Simulation summary

α-quartz SiO2 (P3221), Zn on Si's site, net spin 1 μB at charge -1 and 0 μB at charge -2 by DD-r2SCAN (remark: such values missed their lab check) => lattice relaxation energy in charge state -1, starting from the relaxed structure of charge state -2 1.46 eV, Huang–Rhys factor in charge state -1, starting from the geometry of charge state -2 42, effective phonon energy at charge -1, -1/-2 configuration coordinate 29 meV, lattice relaxation energy in charge state -2, starting from the relaxed structure of charge state -1 1.76 eV, Huang–Rhys factor in charge state -2, starting from the geometry of charge state -1 41, effective phonon energy at charge -2, -1/-2 configuration coordinate 37 meV
alpha-alumina (R-3c), S substituting for O (S_O), M_tot = 0 μ_B at q = +2, M_tot = 1 μ_B at q = +1 by DD-r2SCAN (remark: one charge is never the lowest (negative U); a lower electronic state was found; such values missed their lab check) => lattice relaxation energy in charge state +2, starting from the relaxed structure of charge state +1 2.74 eV, lattice relaxation energy in charge state +1, starting from the relaxed structure of charge state +2 3.66 eV
4H-silicon carbide, W substituting for Si (W_Si), k configuration on the Si sublattice, M(q = +2) = 0 μ_B, M(q = +1) = 1 μ_B by DD-r2SCAN (remark: such values missed their lab check) => lattice relaxation energy in charge state +2, starting from the relaxed structure of charge state +1 0.34 eV, Huang–Rhys factor in charge state +2, starting from the geometry of charge state +1 4.4, effective phonon energy at charge +2, +2/+1 configuration coordinate 69 meV, lattice relaxation energy in charge state +1, starting from the relaxed structure of charge state +2 0.34 eV, Huang–Rhys factor in charge state +1, starting from the geometry of charge state +2 4.4, effective phonon energy at charge +1, +2/+1 configuration coordinate 68 meV
rutile (titanium dioxide), Ag substituting for Ti (Ag_Ti), M_tot = 1 μ_B at q = -2, M_tot = 0 μ_B at q = -3 by DD-r2SCAN (remark: depends on the cell's size; such values missed their lab check) => lattice relaxation energy in charge state -2, starting from the relaxed structure of charge state -3 0.76 eV, Huang–Rhys factor in charge state -2, starting from the geometry of charge state -3 15, effective phonon energy at charge -2, -2/-3 configuration coordinate 42 meV, lattice relaxation energy in charge state -3, starting from the relaxed structure of charge state -2 0.79 eV, Huang–Rhys factor in charge state -3, starting from the geometry of charge state -2 16, effective phonon energy at charge -3, -2/-3 configuration coordinate 39 meV
wurtzite gallium nitride (P6₃mc), N antisite on the Ga site (N_Ga), overall spin moment 0 μB when the defect charge is +2, 1 μB when it is +1, metastable arrangement when it is +1 by HSE06 (remark: such values missed their lab check) => lattice relaxation energy in charge state +2, starting from the relaxed structure of charge state +1 0.81 eV, Huang–Rhys factor in charge state +2, starting from the geometry of charge state +1 27, effective phonon energy at charge +2, +2/+1 configuration coordinate 26 meV, lattice relaxation energy in charge state +1, starting from the relaxed structure of charge state +2 0.91 eV, Huang–Rhys factor in charge state +1, starting from the geometry of charge state +2 34, effective phonon energy at charge +1, +2/+1 configuration coordinate 24 meV
zinc-blende SiGe (F-43m), interstitial H, an ordered alloy, net spin 1 μB at charge 0 and 0 μB at charge -1 by HSE06 (remark: one charge is never the lowest (negative U); such values missed their lab check) => lattice relaxation energy in charge state 0, starting from the relaxed structure of charge state -1 0.11 eV, Huang–Rhys factor in charge state 0, starting from the geometry of charge state -1 6.0, effective phonon energy at charge 0, 0/-1 configuration coordinate 17 meV, lattice relaxation energy in charge state -1, starting from the relaxed structure of charge state 0 0.13 eV, Huang–Rhys factor in charge state -1, starting from the geometry of charge state 0 6.8, effective phonon energy at charge -1, 0/-1 configuration coordinate 19 meV
silicon-I, O–H defect pair (Oᵢ–Hᵢ), M_tot = 0 μ_B at q = +1, M_tot = 1 μ_B at q = 0 by r2SCAN (remark: one charge is never the lowest (negative U); such values missed their lab check) => lattice relaxation energy in charge state +1, starting from the relaxed structure of charge state 0 0.06 eV, Huang–Rhys factor in charge state +1, starting from the geometry of charge state 0 1.9, effective phonon energy at charge +1, +1/0 configuration coordinate 29 meV, lattice relaxation energy in charge state 0, starting from the relaxed structure of charge state +1 0.04 eV, Huang–Rhys factor in charge state 0, starting from the geometry of charge state +1 1.7, effective phonon energy at charge 0, +1/0 configuration coordinate 23 meV
Si2N2O (Cmc21), vacancy of Si, net spin 1 μB at charge -3 and 0 μB at charge -4 by r2SCAN (remark: an unsure charge correction; such values missed their lab check) => lattice relaxation energy in charge state -3, starting from the relaxed structure of charge state -4 0.77 eV, Huang–Rhys factor in charge state -3, starting from the geometry of charge state -4 14, effective phonon energy at charge -3, -3/-4 configuration coordinate 44 meV, lattice relaxation energy in charge state -4, starting from the relaxed structure of charge state -3 0.87 eV, Huang–Rhys factor in charge state -4, starting from the geometry of charge state -3 15, effective phonon energy at charge -4, -3/-4 configuration coordinate 47 meV
monoclinic HfO2 (P21/c), interstitial Ir, net spin 1 μB at charge +4 and 0 μB at charge +3 by r2SCAN (remark: an unsure charge correction; such values missed their lab check) => lattice relaxation energy in charge state +4, starting from the relaxed structure of charge state +3 0.72 eV, Huang–Rhys factor in charge state +4, starting from the geometry of charge state +3 16, effective phonon energy at charge +4, +4/+3 configuration coordinate 36 meV, lattice relaxation energy in charge state +3, starting from the relaxed structure of charge state +4 0.78 eV, Huang–Rhys factor in charge state +3, starting from the geometry of charge state +4 17, effective phonon energy at charge +3, +4/+3 configuration coordinate 36 meV
beta-silicon nitride, vacancy–Si defect pair (V_N–Si_N), N sites: CN = 3 to Si, d_avg = 1.73 Å, and CN = 3 to Si, d_avg = 1.74 Å, M = 1 μB (q = +3), 0 μB (q = +2) by HSE06 (remark: the pair isn't bound at some charges; such values missed their lab check) => lattice relaxation energy in charge state +3, starting from the relaxed structure of charge state +2 0.64 eV, Huang–Rhys factor in charge state +3, starting from the geometry of charge state +2 10, effective phonon energy at charge +3, +3/+2 configuration coordinate 49 meV, lattice relaxation energy in charge state +2, starting from the relaxed structure of charge state +3 0.70 eV, Huang–Rhys factor in charge state +2, starting from the geometry of charge state +3 11, effective phonon energy at charge +2, +3/+2 configuration coordinate 53 meV
C (Fd-3m), Ni on C's site, net spin 0 μB at charge +2 and 1 μB at charge +1 by DD-r2SCAN (remark: such values missed their lab check) => lattice relaxation energy in charge state +2, starting from the relaxed structure of charge state +1 0.25 eV, Huang–Rhys factor in charge state +2, starting from the geometry of charge state +1 5.6, effective phonon energy at charge +2, +2/+1 configuration coordinate 45 meV, lattice relaxation energy in charge state +1, starting from the relaxed structure of charge state +2 0.24 eV, Huang–Rhys factor in charge state +1, starting from the geometry of charge state +2 5.3, effective phonon energy at charge +1, +2/+1 configuration coordinate 45 meV
wurtzite zinc oxide (P6₃mc), Pd substituting for Zn (Pd_Zn), M_tot = 2 μ_B at q = +2, M_tot = 3 μ_B at q = +1 by HSE06 (remark: a lower electronic state was found; from an extrapolated curve; such values missed their lab check) => lattice relaxation energy in charge state +2, starting from the relaxed structure of charge state +1 1.50 eV
monoclinic gallium oxide, As substituting for O (As_O), O site type: 3 × Ga at mean 1.87 Å, spin polarization 0 μB at q = +1 and 1 μB at q = 0, metastable minimum used for q = 0 by HISS (remark: one charge is never the lowest (negative U); from an extrapolated curve; such values missed their lab check) => lattice relaxation energy in charge state 0, starting from the relaxed structure of charge state +1 1.93 eV, Huang–Rhys factor in charge state 0, starting from the geometry of charge state +1 56
monoclinic HZO (Pc), Cu substituting for Hf (Cu_Hf), M_tot = 3 μ_B at q = 0, M_tot = 2 μ_B at q = -1 by HISS (remark: the same atoms are lower as another defect; the spin is unsure; a lower electronic state was found; such values missed their lab check) => lattice relaxation energy in charge state 0, starting from the relaxed structure of charge state -1 1.35 eV, Huang–Rhys factor in charge state 0, starting from the geometry of charge state -1 43, effective phonon energy at charge 0, 0/-1 configuration coordinate 27 meV, lattice relaxation energy in charge state -1, starting from the relaxed structure of charge state 0 1.23 eV, Huang–Rhys factor in charge state -1, starting from the geometry of charge state 0 37, effective phonon energy at charge -1, 0/-1 configuration coordinate 28 meV
diamond-cubic Ge (Fd-3m), S on Ge's site, net spin 1 μB at charge +1 and 0 μB at charge 0 by DD-r2SCAN (remark: it has rearranged away from the named sites; from an extrapolated curve; such values missed their lab check) => lattice relaxation energy in charge state +1, starting from the relaxed structure of charge state 0 0.59 eV
InGaZnO4 (P2/m), Tc on Ga's site, with its cations ordered, net spin 1 μB at charge +3 and 2 μB at charge +2 by DD-r2SCAN (remark: such values missed their lab check) => lattice relaxation energy in charge state +3, starting from the relaxed structure of charge state +2 0.95 eV, Huang–Rhys factor in charge state +3, starting from the geometry of charge state +2 23, effective phonon energy at charge +3, +3/+2 configuration coordinate 36 meV, lattice relaxation energy in charge state +2, starting from the relaxed structure of charge state +3 1.05 eV, Huang–Rhys factor in charge state +2, starting from the geometry of charge state +3 25, effective phonon energy at charge +2, +3/+2 configuration coordinate 37 meV
hexagonal lanthanum oxide (P-3m1), O vacancy (V_O), 6-coordinate O site, mean O–La bond length 2.73 Å, spin-only moments 0 μB (charge 0) and 1 μB (charge -1) by r2SCAN (remark: one charge is never the lowest (negative U); one charge would lose its carrier to a band; from an extrapolated curve; such values missed their lab check) => lattice relaxation energy in charge state -1, starting from the relaxed structure of charge state 0 0.75 eV, Huang–Rhys factor in charge state -1, starting from the geometry of charge state 0 23
wurtzite AlN (P63mc), N on Al's site, net spin 0 μB at charge +2 and 1 μB at charge +1 by HSE06 (remark: a lower electronic state was found; such values missed their lab check) => lattice relaxation energy in charge state +2, starting from the relaxed structure of charge state +1 1.08 eV, Huang–Rhys factor in charge state +2, starting from the geometry of charge state +1 16, effective phonon energy at charge +2, +2/+1 configuration coordinate 62 meV, lattice relaxation energy in charge state +1, starting from the relaxed structure of charge state +2 2.56 eV, Huang–Rhys factor in charge state +1, starting from the geometry of charge state +2 66, effective phonon energy at charge +1, +2/+1 configuration coordinate 37 meV
zinc blende gallium phosphide, W substituting for Ga (W_Ga), M_tot = 1 μ_B at q = 0, M_tot = 0 μ_B at q = -1 by HSE06 (remark: such values missed their lab check) => lattice relaxation energy in charge state 0, starting from the relaxed structure of charge state -1 0.08 eV, Huang–Rhys factor in charge state 0, starting from the geometry of charge state -1 2.9, effective phonon energy at charge 0, 0/-1 configuration coordinate 24 meV, lattice relaxation energy in charge state -1, starting from the relaxed structure of charge state 0 0.08 eV, Huang–Rhys factor in charge state -1, starting from the geometry of charge state 0 2.9, effective phonon energy at charge -1, 0/-1 configuration coordinate 24 meV